Q: What does r2SCAN+rVV10 give for the reaction HfCp(NMe2)3 → Hf(C5H5)(NMe2)2* + NMe2* (HfCp(NMe2)3 = (cyclopentadienyl)tris(dimethylamido)hafnium) at a full inhibitor layer of pivalic acid (bound by tBuCOOH → C5H9O2* + ½ H2; 3.8 per nm²), less one molecule per cell, on clean ruthenium (0001) surface (1.57 nm² of surface per supercell) (remark: the inhibitors move aside, over an unknown barrier)?
A: The Bader charge of the reacting Ru atom at the transition state is 0.14 e, the Bader charge of the reacting Hf atom at the transition state is 2.27 e and the Bader charge of the reacting N atom at the transition state is -1.08 e.

Task: estimate the r2SCAN+rVV10 result for the reaction RuO4 → RuO3* + O* at a full inhibitor layer of methanethiol (bound by MeSH → CH3S* + ½ H2; 6.1 per nm²), less one molecule per cell, on clean copper (111) surface (1.48 nm² of surface per supercell) (remark: an unconfirmed saddle; the inhibitors move aside, over an unknown barrier).
Answer: Bader charge of the reacting Ru atom at the transition state 1.58 e and Bader charge of the reacting O atom at the transition state -1.07 e

Task: estimate the r2SCAN+rVV10 result for the reaction Ru(dmbd)(CO)3 → Ru(dmbd)(CO)2* + CO* (dissociative adsorption; dmbd = 2,3-dimethylbutadiene) on pristine Co(0001) surface (slab model with a 0.84 nm² lateral cell).
Answer: Bader charge of the reacting Ru atom at the transition state 0.61 e and Bader charge of the reacting C atom at the transition state 0.78 e

Q: What does r2SCAN+rVV10 give for the reaction Hf(NMe2)4 → C8H23HfN4* + H* (by C-H scission; Hf(NMe2)4 = tetrakis(dimethylamido)hafnium) at a full inhibitor layer of aniline (bound by aniline + OH* → C6H6N* + H2O; 3.8 per nm²), less one molecule per cell, on disordered RuO2 layer on Ru(0001), with 3.8 OH per nm² (a model of ruthenium's native oxide) (1.57 nm² cell) (remark: its electronic state is in doubt; one patch of a glass that a learned potential made)?
A: The Bader charge of the reacting Ru atom at the transition state is 1.54 e, the Bader charge of the reacting O atom at the transition state is -0.89 e, the Bader charge of the reacting C atom at the transition state is 0.37 e and the Bader charge of the reacting H atom at the transition state is 0.34 e.

Task: estimate the r2SCAN+rVV10 result for the reaction Ru(EtCp)(dmpd) → Ru(dmpd)* + EtCp* (Ru(EtCp)(dmpd) = (2,4-dimethylpentadienyl)(ethylcyclopentadienyl)ruthenium) on clean molybdenum (110) surface (1.12 nm² of surface per supercell).
Answer: Bader charge of the reacting Ru atom at the transition state 0.23 e

Task: estimate the r2SCAN+rVV10 result for the reaction O-H* + Ru(EtCp)2 → O-Ru(EtCp)* + EtCpH (Ru(EtCp)2 = bis(ethylcyclopentadienyl)ruthenium) at a full inhibitor layer of benzotriazole (bound by benzotriazole + OH* → C6H4N3* + H2O; 2.1 per nm²), less one molecule per cell, on OH-terminated amorphous SiO2 (4.1 OH nm⁻²) (1.45 nm² of surface per supercell) (remark: one patch of a glass that a learned potential made; the reference layer relaxed to a lower form; the slab has a lower form).
Answer: Bader charge of the reacting Ru atom at the transition state 0.72 e and Bader charge of the reacting C atom at the transition state -0.29 e